Within HSE06 + transition-state theory with a kT/h prefactor, a Si dangling bond (backed by three Si, a model of the Pb1 centre) near the interface of SiO2 on Si(001) (model 3) (1.0 Å into the Si from interface 1, total charge 0, reaction: Si-H → bare Si + H in a nearby bond) (remark: one path at one site in one model; this method missed its lab check) is found to have a log10(kf/s⁻¹) with zero-point energy correction at 125 °C of -19.2, a log10(kf/s⁻¹) with zero-point energy correction at 400 °C of -5.8, a decadic logarithm of the ZPVE-corrected rate constant of the reverse reaction in s⁻¹ at 125 °C of 6.5 and a decadic logarithm of the ZPVE-corrected rate constant of the reverse reaction in s⁻¹ at 400 °C of 9.3.
CoSi2 in Fm-3m (fluorite-type structure, in tension along [111], other stresses relaxed) was studied in DFT (r2SCAN), where its Young's modulus E in the linear elastic regime equals 265 GPa.
Within PBE0-D3(BJ)//ωB97X-D3(BJ), gaseous TaFCl⁺ (triplet, cation of: chlorofluorotantalum) (remark: the singlet is spin-contaminated, so the true gap is probably about twice this) is found to have a singlet–triplet electronic energy gap (ES − ET) of 0.22 eV.
Within hybrid DFT (HSE06), an O atom (bonded to 1 H at 1.00 Å, 1 Sn at 1.97 Å and 1 Zn at 2.03 Å; bonded to the added H and Sn; 0.6 Å into the amorphous InGaZnO4 from the interface) at Sn on Ga's site with added H (charge +2; 0.5 Å into the amorphous InGaZnO4 from the interface) in a stack of amorphous Al₂O₃ film on amorphous InGaZnO₄ (remark: one small model of the interface; includes a wider rearrangement of the stack; atoms move off their sites) is found to have a ground-state O partial charge from intrinsic atomic orbitals of -0.88 e.
Within RPBE on r2SCAN+rVV10 geometries, single Hf atom on freestanding pristine monolayer GaSe (remark: not checked against measurements; a trap on the path costs more to leave; the highest hop lies on one face, not in the crossing; assumes that the spin changes freely) is found to have a penetration barrier through the sheet from the landing site of 0.14 eV.
A Zn atom (neighbours O at 1.93, 1.96, 1.97 and 2.02 Å; nearest metal Zn at 2.97 Å; 2.41 Å from the defect) at interstitial H (charge 0; as H on metal; nearest metals Zn at 1.7 Å, Zn at 1.7 Å, Zn at 2.4 Å, Zn at 2.5 Å and Zn at 2.9 Å) in amorphous In-Zn mixed oxide with a molar In-to-Zn ratio of 1:5 was studied in LAK on r2SCAN geometries (remark: a learned potential made the glass; the structure isn't a minimum in HSE06; this form is never the stable one in HSE06), where its s contribution to the local spin moment in the PAW sphere equals -0.002 electrons, its spin-up minus spin-down p occupancy of the atom's PAW sphere equals -0.002 electrons and its atomic d spin population ρd within the PAW radius equals 0.007 electrons.
Within ωB97M-V//ωB97X-D3(BJ), the gas-phase dissociation GeCl2(NH2)2⁻ → GeCl(NH2)2 + Cl⁻ (remark: not checked against measurements) is found to have a D(0 K) of 1.47 eV.
the gas-phase dissociation Zn(SiH3)2 → Zn(SiH3) + SiH3 was studied in B2GP-PLYP-D3(BJ)//ωB97X-D3(BJ) (remark: not checked against measurements), where its BDE at 0 K equals 2.78 eV.
Within ωB97M-V without VV10//ωB97X-D3(BJ), gaseous GeCl(NH2) (name: amidochlorogermanium) is found to have a dipole moment of 2.87 D.
Within DD-PBE0 on HSE06 geometries, N on O's site next to N on O's site in alpha-quartz SiO2 in P3221 (charge -1, spin 1/2, about C1 symmetry, nucleus: Si with 1 N at 1.63 Å and 3 O at 1.64 to 1.65 Å, 3.56 Å from the atom with the most spin) (remark: HSE06, which gave the structure, may spread the hole too far) is found to have a spin density integrated over the atom's Voronoi cell of 0.004 electrons.
Within r2SCAN-D4//ωB97X-D3(BJ), gas-phase dissociative attachment (e + FeF(CO) → CO + FeF⁻) (remark: not checked against measurements) is found to have a minimum energy thermochemically required for the reaction at 0 K of 0.46 eV.
tetragonal (P4mm) PbTiO₃(001) sandwiched between short-circuited Pt(001) electrodes (17 cation planes thick, ending in TiO2, fcc Pt strained to fit the film, abrupt single-domain model, with Sn in place of all the outermost cations at its top interface, polarized away from the top interface) was studied in LDA on r2SCAN+rVV10 geometries (remark: the same calculation in HSE06 missed its lab check), where its Schottky barrier for electrons ΦBn (P away from the contact) equals 0.62 eV, its EC − EF at the interface that the polarisation points towards equals 0.30 eV, its Φp (P pointing away from the interface) equals 1.03 eV and its hole Schottky barrier height with polarization pointing toward the interface equals 1.34 eV.